Relaxed structures from a DFT study of these cases:
- an O vacancy with added 2 H near the interface of orthorhombic Hf0.5Zr0.5O2(100) on amorphous SiO2
- an O vacancy near the interface of orthorhombic Hf0.5Zr0.5O2(100) on amorphous SiO2

They can include metastable forms and reference structures, such as a clean host or a free molecule. Learned potentials proposed many of the starting structures, and made any amorphous part.

A periodic cell (H2Hf25O173Si37Zr25, charge +1, net moment 1 μB), relaxed in r2SCAN:
262
Lattice="11.3069 0 0 0.0483 11.343 0 0 0 25.8547" pbc="T T T"
O 11.192 10.264 0.025
O 2.868 6.001 0.141
O 6.748 1.053 0.157
O 4.94 7.65 0.208
O 7.265 8.823 0.242
O 9.318 1.877 0.292
O 0.342 6.763 0.303
O 4.869 4.089 0.414
O 2.453 10.913 0.364
Zr 2.437 1.829 0.94
Zr 9.128 4.104 0.938
Hf 1.094 4.963 0.937
Hf 3.559 9.289 1.043
Zr 11.308 8.592 1.164
Zr 4.648 5.837 1.262
Zr 6.849 10.675 1.259
Hf 10.482 0.596 1.425
Hf 5.924 2.758 1.358
Hf 8.239 7.38 1.383
O 8.816 10.718 1.732
O 4.269 1.564 1.767
O 10.937 3.67 1.823
O 6.6 6.173 1.845
O 1.871 8.427 1.879
O 7.711 3.299 2.427
O 5.341 10.063 2.398
O 0.958 1.067 2.453
O 2.051 3.389 2.456
O 9.932 7.905 2.541
O 8.914 5.591 2.57
O 4.179 7.898 2.642
O 6.502 1.001 2.747
O 3.242 5.562 2.656
O 11.059 10.214 2.677
O 0.729 6.104 2.924
O 5.315 3.979 3.025
O 7.505 8.652 2.953
O 3.032 10.698 3.017
O 9.811 1.599 3.106
Zr 4.617 0.482 3.602
Zr 0.288 2.83 3.608
Zr 7.079 5.088 3.634
Zr 2.446 7.309 3.599
Zr 9.29 9.675 3.7
Hf 5.67 8.57 3.942
Hf 7.972 1.797 4.01
Hf 3.458 4.053 4.01
Hf 10.331 6.28 3.992
Hf 1.277 10.863 3.965
O 3.528 1.959 4.461
O 10.364 4.224 4.503
O 5.836 6.505 4.462
O 1.278 8.776 4.497
O 8.119 11.081 4.518
O 0.542 1.257 5.027
O 9.609 8.068 5.039
O 5.095 10.32 5.026
O 7.32 3.535 5.058
O 2.786 5.792 5.119
O 1.718 3.528 5.247
O 8.493 5.802 5.195
O 3.966 8.069 5.253
O 10.738 10.359 5.263
O 6.221 1.278 5.362
O 6.998 8.79 5.642
O 9.202 1.994 5.741
O 4.706 4.222 5.746
O 0.218 6.503 5.711
O 2.506 11.057 5.716
Zr 2.354 1.768 6.279
Zr 9.135 4.055 6.276
Zr 4.605 6.326 6.262
Zr 0.115 8.618 6.258
Zr 6.896 10.857 6.272
Hf 8.173 7.404 6.549
Hf 10.404 0.61 6.591
Hf 1.395 5.12 6.635
Hf 3.69 9.663 6.602
Hf 5.882 2.847 6.676
O 10.995 3.959 7.136
O 6.457 6.214 7.103
O 1.97 8.542 7.139
O 4.169 1.723 7.214
O 8.712 10.815 7.178
O 0.868 1.106 7.596
O 9.942 7.929 7.621
O 7.637 3.423 7.712
O 3.181 5.629 7.708
O 5.447 10.205 7.659
O 8.829 5.672 7.809
O 11.075 10.202 7.832
O 4.328 7.948 7.852
O 6.55 1.14 8.029
O 2.016 3.387 7.976
O 7.56 8.52 8.255
O 9.798 1.756 8.365
O 0.822 6.258 8.351
O 3.12 10.795 8.399
O 5.257 3.952 8.523
Zr 0.155 2.862 8.934
Zr 6.988 5.223 8.878
Zr 2.554 7.43 8.873
Zr 9.24 9.719 8.893
Zr 4.79 0.609 9.015
Hf 10.271 6.407 9.13
Hf 1.253 10.835 9.139
Hf 5.76 8.698 9.231
Hf 3.406 4.033 9.306
Hf 7.976 1.903 9.36
O 10.356 4.371 9.747
O 5.709 6.566 9.747
O 1.291 8.777 9.679
O 3.604 2.002 9.983
O 8.466 11.295 9.985
O 0.668 1.228 10.114
O 9.705 8.128 10.217
O 2.849 5.82 10.332
O 5.28 10.422 10.27
O 7.334 3.717 10.364
O 8.443 6.002 10.369
O 10.808 10.353 10.373
O 3.942 8.264 10.52
O 1.701 3.577 10.72
O 7.268 8.994 10.723
O 6.373 1.363 10.755
O 9.323 2.257 11.041
O 0.052 6.525 11.012
O 2.373 10.94 11.15
O 4.729 4.229 11.439
Zr 2.239 1.629 11.527
Zr 9.129 4.315 11.471
Zr 4.482 6.586 11.508
Zr 0.176 8.649 11.455
Hf 10.078 0.45 11.618
Hf 8.315 7.569 11.75
Zr 6.855 10.784 11.793
Hf 1.301 5.324 11.916
Hf 6.37 3.005 12.163
H 4.106 4.161 12.184
O 6.405 6.715 12.2
O 1.905 8.217 12.268
Hf 3.35 9.594 12.349
O 10.91 4.067 12.522
O 0.331 1.527 12.619
O 8.526 11.333 12.616
O 9.88 8.156 12.909
O 10.96 10.313 12.927
O 3.585 1.405 13.015
O 3.138 5.817 12.985
O 8.62 5.76 12.991
O 5.093 10.638 13.071
O 4.603 8.02 13.18
O 7.21 8.875 13.209
O 6.203 1.463 13.405
Si 0.239 2.906 13.436
O 1.822 3.403 13.448
Si 6.158 7.718 13.525
O 6.719 4.2 13.744
Si 4.826 0.734 13.835
O 0.829 6.037 13.752
Si 10.321 9.289 14.029
H 4.248 3.604 14.075
O 2.614 10.021 14.143
Si 7.617 5.429 14.273
Si 2.277 6.246 14.399
Si 2.927 3.605 14.699
O 6.648 6.719 14.705
O 10.869 2.694 14.836
O 0.302 8.747 14.825
O 9.173 9.596 15.126
O 2.6 7.6 15.184
Si 1.856 9.05 15.184
O 2.649 5.021 15.406
O 4.656 0.767 15.46
O 8.545 5.164 15.562
O 2.681 2.378 15.706
O 0.282 0.335 15.948
Si 10.936 1.787 16.179
Si 4.007 1.857 16.491
O 9.53 7.426 16.542
O 9.398 1.566 16.598
O 4.915 3.219 16.62
Si 9.184 9.005 16.662
O 1.765 9.655 16.694
Si 9.353 5.845 16.792
O 10.732 5.031 17.033
Si 0.511 10.577 17.151
O 0.431 2.656 17.276
O 7.404 3.091 17.303
O 7.752 9.203 17.443
O 10.417 9.77 17.399
Si 5.972 3.629 17.788
Si 8.6 2.183 17.859
O 3.666 1.36 17.989
Si 10.995 3.831 18.108
O 6.064 5.205 18.171
O 8.619 5.609 18.194
O 0.781 0.065 18.5
O 7.995 0.957 18.7
O 9.646 3.113 18.69
Si 7.041 8.951 18.916
O 5.534 2.796 19.099
Si 7.298 5.844 19.056
O 5.426 9.096 19.195
O 0.599 4.334 19.315
O 7.275 7.418 19.323
Si 4.267 1.854 19.433
O 1.227 6.908 19.666
O 7.765 9.976 19.933
Si 8.409 0.085 19.993
O 0.541 9.402 20.023
Si 0.287 10.981 19.966
O 10.038 11.28 20.08
O 4.796 0.567 20.221
Si 1.112 5.439 20.346
O 3.052 8.714 20.408
O 3.274 2.646 20.452
O 7.426 5.074 20.461
Si 1.506 8.245 20.547
Si 4.655 8.79 20.615
O 2.582 5.095 20.891
O 0.972 0.443 21.139
O 5.031 4.404 21.224
O 7.953 0.903 21.281
O 5.18 7.433 21.337
Si 3.526 3.931 21.445
O 0.145 5.525 21.647
Si 6.536 4.617 21.726
O 5.016 9.91 21.735
Si 4.698 0.146 21.785
O 1.013 7.958 22.07
O 7.142 3.243 22.293
O 3.253 0.437 22.379
Si 7.22 1.65 22.469
Si 1.68 0.657 22.558
O 5.76 0.987 22.666
Si 0.423 6.628 22.807
O 6.474 5.766 22.868
Si 5.45 7.025 22.885
O 3.334 3.714 23.046
O 1.378 2.133 23.155
O 4.068 6.698 23.642
O 10.377 6.763 23.672
O 6.169 8.224 23.731
O 1.225 10.914 23.665
O 8.131 1.411 23.791
O 1.593 6.223 23.834
Si 2.492 2.851 24.129
Si 2.803 6.946 24.649
O 3.308 1.733 24.95
O 2.635 8.472 25.164
Si 5.884 8.675 25.236
Si 7.943 1.897 25.29
Si 10.188 6.43 25.258
Si 1.145 11.093 25.25
O 1.867 3.574 25.495
O 10.69 4.782 25.514
O 5.214 10.101 25.626
O 7.441 3.396 25.651
O 0.601 1.218 25.781
O 8.643 5.883 25.808
O 9.687 7.978 25.849

A periodic cell (H2Hf25O173Si37Zr25, charge +2), relaxed in r2SCAN:
262
Lattice="11.3069 0 0 0.0483 11.343 0 0 0 25.8547" pbc="T T T"
O 11.179 10.287 0.03
O 6.733 1.073 0.16
O 2.859 6.016 0.156
O 4.935 7.662 0.209
O 7.255 8.835 0.249
O 9.303 1.892 0.296
O 0.326 6.772 0.314
O 4.858 4.102 0.431
O 2.442 10.924 0.365
Zr 2.434 1.846 0.932
Zr 9.114 4.119 0.938
Hf 1.083 4.966 0.914
Hf 3.549 9.294 1.023
Zr 11.296 8.61 1.162
Zr 4.64 5.854 1.265
Zr 6.835 10.692 1.251
Hf 10.47 0.615 1.426
Hf 5.92 2.771 1.365
Hf 8.231 7.397 1.387
O 8.802 10.733 1.74
O 4.261 1.578 1.771
O 10.921 3.689 1.829
O 6.589 6.192 1.862
O 1.86 8.445 1.881
O 7.702 3.32 2.443
O 5.333 10.086 2.396
O 0.944 1.092 2.459
O 2.043 3.416 2.451
O 9.923 7.924 2.547
O 8.902 5.609 2.584
O 4.171 7.92 2.642
O 3.248 5.586 2.676
O 11.049 10.232 2.68
O 6.499 1.022 2.754
O 0.721 6.12 2.944
O 5.309 3.988 3.047
O 7.496 8.665 2.969
O 3.019 10.721 3.029
O 9.798 1.615 3.122
Zr 4.604 0.502 3.596
Zr 0.277 2.855 3.602
Zr 7.065 5.107 3.641
Zr 2.432 7.326 3.592
Zr 9.276 9.697 3.696
Hf 5.657 8.588 3.937
Hf 7.961 1.817 4.017
Hf 3.446 4.073 4.015
Hf 10.316 6.301 3.993
Hf 1.264 10.886 3.961
O 3.503 1.977 4.462
O 10.345 4.242 4.527
O 5.824 6.521 4.485
O 1.264 8.793 4.505
O 8.108 11.1 4.529
O 0.526 1.281 5.032
O 5.084 10.335 5.018
O 7.311 3.558 5.087
O 2.768 5.813 5.136
O 9.592 8.092 5.053
O 8.475 5.832 5.218
O 1.693 3.555 5.251
O 3.953 8.084 5.255
O 10.723 10.386 5.267
O 6.207 1.3 5.367
O 0.188 6.52 5.73
O 6.979 8.803 5.67
O 2.481 11.076 5.727
O 9.183 2.02 5.783
O 4.692 4.242 5.766
Zr 0.099 8.633 6.247
Zr 2.334 1.792 6.265
Zr 9.122 4.088 6.284
Zr 4.592 6.344 6.264
Zr 6.881 10.873 6.271
Hf 10.396 0.631 6.581
Hf 1.372 5.144 6.639
Hf 8.155 7.426 6.57
Hf 3.667 9.67 6.582
Hf 5.88 2.867 6.677
O 6.443 6.238 7.144
O 1.946 8.542 7.143
O 4.157 1.745 7.194
O 10.966 3.975 7.185
O 8.708 10.843 7.181
O 0.84 1.145 7.605
O 9.925 7.957 7.647
O 5.412 10.224 7.63
O 3.156 5.651 7.719
O 7.636 3.435 7.764
O 8.806 5.692 7.84
O 11.083 10.227 7.826
O 4.295 7.969 7.865
O 6.54 1.158 8.028
O 2.005 3.406 7.964
O 7.553 8.568 8.316
O 0.784 6.266 8.38
O 3.088 10.817 8.394
O 9.798 1.744 8.47
O 5.249 3.961 8.548
Zr 6.963 5.231 8.907
Zr 2.517 7.461 8.879
Zr 9.264 9.747 8.87
Zr 4.744 0.62 8.958
Zr 0.172 2.898 8.955
Hf 1.234 10.879 9.13
Hf 10.226 6.43 9.167
Hf 5.734 8.706 9.23
Hf 3.378 4.084 9.283
Hf 7.97 1.903 9.352
O 5.662 6.564 9.737
O 1.289 8.841 9.696
O 10.305 4.354 9.846
O 3.589 2.037 9.956
O 8.347 11.264 9.981
O 0.736 1.265 10.129
O 9.644 8.173 10.245
O 5.278 10.45 10.203
O 2.812 5.853 10.331
O 8.416 5.98 10.41
O 10.787 10.418 10.373
O 7.262 3.682 10.476
O 3.929 8.289 10.546
O 6.281 1.355 10.705
O 1.675 3.606 10.691
O 7.072 8.913 10.898
O 11.333 6.572 11.011
O 9.152 2.219 11.221
O 2.465 11.009 11.264
Zr 2.294 1.682 11.53
O 4.589 4.216 11.459
Zr 9.056 4.301 11.525
Zr 4.469 6.587 11.49
Zr 0.161 8.687 11.463
Hf 10.072 0.433 11.689
Zr 6.849 10.817 11.697
Hf 8.299 7.573 11.841
Hf 1.255 5.352 11.899
Hf 6.075 2.829 12.057
H 3.937 4.244 12.183
O 6.39 6.505 12.184
O 1.884 8.218 12.278
Hf 3.371 9.545 12.377
O 10.901 4.048 12.525
O 0.362 1.524 12.608
O 8.571 11.031 12.579
O 4.057 1.711 12.806
O 9.923 8.22 12.905
O 3.092 5.805 12.979
O 8.776 5.843 13.012
O 11.048 10.351 12.954
O 5.101 10.636 13.034
O 4.652 7.918 13.204
O 7.353 3.899 13.268
O 6.453 1.326 13.351
Si 0.268 2.899 13.431
O 1.883 3.346 13.403
O 7.303 8.474 13.474
Si 6.15 7.394 13.586
O 0.787 6.024 13.746
Si 4.999 0.742 13.787
Si 10.358 9.328 14.043
H 4.292 3.736 14.12
Si 7.782 5.224 14.174
O 2.665 10.007 14.172
Si 2.233 6.239 14.395
O 6.508 6.184 14.637
Si 2.945 3.627 14.692
O 10.942 2.679 14.845
O 0.329 8.759 14.838
O 9.218 9.648 15.14
O 2.598 7.58 15.179
Si 1.881 9.044 15.207
O 4.736 0.81 15.384
O 2.573 5.007 15.409
O 8.652 5.013 15.504
O 2.735 2.349 15.638
O 0.289 0.306 15.969
Si 10.97 1.772 16.195
O 9.489 7.385 16.425
Si 4.057 1.86 16.453
O 9.42 1.582 16.585
O 4.944 3.232 16.589
Si 9.199 8.974 16.641
Si 9.377 5.805 16.741
O 1.796 9.642 16.717
O 10.771 5.04 17.042
Si 0.52 10.54 17.169
O 0.465 2.649 17.286
O 7.416 3.092 17.286
O 7.772 9.169 17.431
O 10.448 9.691 17.408
Si 8.618 2.191 17.849
Si 5.988 3.634 17.781
O 3.704 1.348 17.938
Si 11.024 3.83 18.111
O 8.6 5.605 18.122
O 6.062 5.206 18.168
O 0.779 0.044 18.509
O 8.012 0.964 18.687
O 9.661 3.126 18.676
Si 7.057 8.938 18.909
Si 7.312 5.84 19.036
O 5.545 2.781 19.073
O 5.44 9.075 19.182
O 0.618 4.328 19.325
O 7.305 7.41 19.329
Si 4.273 1.845 19.404
O 1.232 6.907 19.672
O 7.769 9.98 19.913
Si 8.412 0.089 19.985
Si 0.284 10.973 19.98
O 0.534 9.395 20.052
O 10.038 11.281 20.083
O 4.782 0.556 20.199
O 3.281 2.651 20.413
O 7.45 5.059 20.435
Si 1.122 5.44 20.354
O 3.057 8.723 20.392
Si 1.517 8.243 20.554
Si 4.661 8.789 20.602
O 2.591 5.096 20.899
O 0.971 0.451 21.14
O 5.046 4.399 21.193
O 7.949 0.905 21.272
O 5.171 7.431 21.334
Si 3.542 3.925 21.423
Si 6.549 4.617 21.703
O 0.151 5.525 21.653
O 5.026 9.911 21.72
Si 4.696 0.144 21.769
O 1.047 7.948 22.084
O 7.149 3.247 22.286
O 3.254 0.433 22.374
Si 7.216 1.655 22.459
Si 1.681 0.66 22.556
O 5.754 0.996 22.645
O 6.478 5.768 22.845
Si 0.43 6.627 22.813
Si 5.449 7.021 22.878
O 3.361 3.697 23.026
O 1.385 2.138 23.152
O 4.072 6.692 23.649
O 10.381 6.777 23.675
O 6.168 8.219 23.73
O 1.22 10.925 23.668
O 8.116 1.418 23.791
O 1.588 6.21 23.853
Si 2.503 2.859 24.114
Si 2.803 6.945 24.648
O 3.311 1.745 24.954
O 2.631 8.474 25.161
Si 5.88 8.682 25.229
Si 7.93 1.912 25.286
Si 10.178 6.445 25.257
Si 1.134 11.111 25.25
O 1.868 3.588 25.479
O 10.675 4.79 25.511
O 5.208 10.108 25.618
O 7.429 3.411 25.658
O 0.594 1.236 25.787
O 8.634 5.9 25.817
O 9.677 7.994 25.851

A periodic cell (H2Hf25O173Si37Zr25, charge +1, net moment 1 μB), relaxed in r2SCAN:
262
Lattice="11.3069 0 0 0.0483 11.343 0 0 0 25.8547" pbc="T T T"
O 11.191 10.251 0.025
O 2.873 5.991 0.12
O 6.746 1.041 0.157
O 4.944 7.64 0.202
O 7.268 8.817 0.239
O 9.318 1.86 0.281
O 0.352 6.759 0.288
O 4.872 4.079 0.396
O 2.452 10.902 0.361
Zr 2.433 1.815 0.943
Zr 9.131 4.091 0.93
Hf 1.102 4.962 0.944
Hf 3.559 9.276 1.039
Zr 11.304 8.579 1.166
Hf 5.92 2.748 1.349
Zr 4.646 5.821 1.254
Zr 6.846 10.665 1.265
Hf 10.478 0.583 1.424
Hf 8.236 7.367 1.376
O 8.812 10.71 1.734
O 4.264 1.556 1.772
O 10.939 3.657 1.817
O 6.601 6.159 1.829
O 1.871 8.417 1.868
O 7.705 3.284 2.413
O 5.336 10.052 2.402
O 0.954 1.05 2.452
O 2.047 3.367 2.459
O 9.925 7.893 2.536
O 3.217 5.546 2.628
O 8.912 5.576 2.561
O 4.176 7.882 2.635
O 6.497 0.988 2.746
O 11.053 10.202 2.678
O 0.721 6.097 2.907
O 7.5 8.643 2.947
O 5.305 3.983 3.001
O 3.029 10.688 3.019
O 9.808 1.589 3.099
Zr 4.612 0.47 3.608
Zr 0.284 2.814 3.606
Zr 7.076 5.076 3.622
Zr 2.442 7.298 3.594
Zr 9.285 9.663 3.699
Hf 5.665 8.557 3.94
Hf 7.969 1.782 4.003
Hf 3.451 4.041 3.996
Hf 10.327 6.268 3.986
Hf 1.274 10.848 3.969
O 5.832 6.497 4.441
O 3.532 1.95 4.47
O 10.368 4.212 4.497
O 1.268 8.761 4.486
O 8.118 11.067 4.524
O 0.538 1.244 5.029
O 7.317 3.518 5.033
O 9.604 8.053 5.03
O 5.088 10.306 5.039
O 2.782 5.776 5.097
O 1.713 3.514 5.245
O 8.492 5.788 5.184
O 3.959 8.055 5.245
O 10.733 10.345 5.27
O 6.218 1.256 5.358
O 6.997 8.783 5.64
O 9.208 1.981 5.731
O 4.705 4.211 5.715
O 0.22 6.488 5.696
O 2.501 11.046 5.713
Zr 4.599 6.308 6.249
Zr 2.347 1.762 6.288
Zr 9.136 4.043 6.263
Zr 0.104 8.595 6.257
Zr 6.891 10.842 6.275
Hf 8.173 7.39 6.54
Hf 10.405 0.603 6.592
Hf 1.397 5.102 6.631
Hf 3.682 9.651 6.601
Hf 5.872 2.838 6.659
O 6.46 6.204 7.063
O 1.958 8.536 7.125
O 4.164 1.694 7.23
O 10.987 3.959 7.15
O 8.701 10.822 7.194
O 0.866 1.094 7.598
O 9.929 7.917 7.613
O 7.641 3.397 7.658
O 3.173 5.628 7.683
O 5.448 10.191 7.696
O 8.829 5.656 7.804
O 4.309 7.941 7.839
O 11.059 10.19 7.842
O 6.536 1.121 8.036
O 2.024 3.382 7.986
O 0.799 6.258 8.327
O 7.549 8.5 8.25
O 9.806 1.761 8.366
O 5.254 3.952 8.434
O 3.108 10.794 8.381
Zr 6.994 5.209 8.842
Zr 2.528 7.4 8.854
Zr 9.236 9.694 8.889
Zr 4.772 0.581 9.009
Zr 0.161 2.91 8.961
Hf 1.238 10.85 9.125
Hf 10.262 6.365 9.162
Hf 5.746 8.648 9.221
Hf 8.007 1.879 9.318
Hf 3.459 4.027 9.338
O 5.71 6.569 9.673
O 1.328 8.803 9.675
O 10.36 4.381 9.822
O 3.628 1.993 10.012
O 8.457 11.278 10.006
O 0.631 1.229 10.115
O 7.312 3.661 10.239
O 9.714 8.111 10.194
O 2.805 5.797 10.291
O 8.397 5.984 10.38
O 5.114 10.345 10.37
O 10.802 10.352 10.4
O 3.925 8.161 10.505
O 6.32 1.311 10.732
O 1.659 3.553 10.692
O 7.249 9.026 10.695
O 0.158 6.612 10.983
O 9.272 2.245 11.064
O 2.386 10.964 11.084
O 4.741 4.286 11.235
Zr 2.195 1.641 11.503
Zr 4.512 6.384 11.478
Zr 0.239 8.688 11.461
Hf 10.053 0.468 11.628
Zr 8.958 4.284 11.58
Hf 8.352 7.596 11.719
Zr 6.871 10.765 11.773
Hf 6.177 3.034 11.926
Hf 1.268 5.292 11.886
Hf 3.559 9.576 12.021
O 6.441 6.669 12.131
O 1.962 8.461 12.336
O 10.847 4.101 12.54
O 8.434 0.012 12.649
O 0.311 1.578 12.602
O 9.901 8.335 12.83
O 3.073 5.882 12.929
O 8.813 6.031 13.032
O 10.993 10.472 13.013
O 3.344 1.257 13.13
O 4.627 7.999 13.114
O 5.102 10.683 13.069
O 7.215 8.82 13.198
O 7.286 4.158 13.292
O 5.942 1.7 13.386
Si 0.21 2.947 13.428
O 1.789 3.464 13.432
Si 6.164 7.647 13.463
O 0.792 6.122 13.707
Si 4.726 0.764 13.836
H 4.239 3.64 14.007
Si 10.306 9.396 14.014
Si 7.787 5.463 14.167
Si 2.247 6.307 14.333
O 2.595 10.127 14.251
H 2.273 11.037 14.326
Si 2.925 3.671 14.648
O 6.618 6.567 14.608
O 10.873 2.698 14.839
O 0.262 8.788 14.827
O 2.607 7.665 15.121
O 9.146 9.634 15.119
Si 1.795 9.043 15.234
O 2.649 5.094 15.348
O 4.593 0.759 15.474
O 8.587 5.139 15.525
O 2.687 2.463 15.686
O 0.324 0.343 15.954
Si 10.963 1.801 16.18
Si 3.993 1.901 16.48
O 9.507 7.434 16.505
O 9.432 1.557 16.613
O 4.953 3.225 16.598
Si 9.152 9.013 16.639
O 1.715 9.635 16.744
Si 9.363 5.848 16.768
O 10.751 5.057 17.032
Si 0.468 10.588 17.18
O 0.458 2.678 17.268
O 7.429 3.086 17.314
O 7.719 9.198 17.417
O 10.373 9.787 17.395
Si 5.991 3.621 17.786
Si 8.633 2.186 17.869
O 3.625 1.419 17.977
Si 11.022 3.851 18.102
O 6.068 5.197 18.167
O 8.614 5.611 18.16
O 0.715 0.103 18.512
O 8.038 0.954 18.705
O 9.676 3.129 18.688
Si 7.026 8.946 18.898
Si 7.304 5.842 19.041
O 5.535 2.787 19.089
O 5.414 9.088 19.182
O 0.636 4.35 19.303
O 7.276 7.417 19.305
Si 4.248 1.87 19.426
O 1.258 6.919 19.663
O 7.753 9.969 19.911
Si 8.403 0.072 20.004
O 0.57 9.413 19.993
Si 0.274 10.986 19.991
O 4.755 0.563 20.196
O 10.024 11.241 20.153
Si 1.136 5.452 20.345
O 7.442 5.075 20.446
O 3.062 8.73 20.436
O 3.277 2.664 20.461
Si 1.518 8.256 20.549
Si 4.668 8.799 20.619
O 2.598 5.11 20.91
O 0.973 0.455 21.145
O 5.048 4.405 21.227
O 7.913 0.893 21.274
O 5.197 7.442 21.333
Si 3.541 3.942 21.461
O 0.149 5.538 21.63
Si 6.557 4.624 21.72
O 5.055 9.927 21.721
Si 4.69 0.155 21.769
O 0.989 7.977 22.06
O 7.17 3.254 22.288
O 3.247 0.408 22.378
Si 7.207 1.66 22.465
Si 1.68 0.656 22.567
O 5.728 1.034 22.641
Si 0.42 6.636 22.798
O 6.497 5.778 22.856
Si 5.464 7.028 22.881
O 3.35 3.715 23.058
O 1.392 2.136 23.158
O 4.08 6.692 23.628
O 10.377 6.753 23.666
O 6.174 8.229 23.728
O 1.214 10.912 23.665
O 8.111 1.395 23.784
O 1.602 6.233 23.808
Si 2.505 2.849 24.139
Si 2.812 6.943 24.635
O 3.315 1.722 24.953
O 2.649 8.469 25.15
Si 5.886 8.669 25.236
Si 7.94 1.883 25.286
Si 10.193 6.419 25.253
Si 1.142 11.082 25.252
O 1.875 3.564 25.504
O 10.698 4.774 25.513
O 7.442 3.384 25.64
O 5.216 10.094 25.63
O 0.599 1.207 25.781
O 8.647 5.87 25.799
O 9.688 7.964 25.845
